Simulation summary

hybrid DFT (HSE06) predicts that Ga2Al2NP3 in Cm has a m$_e$* of 0.33 m₀.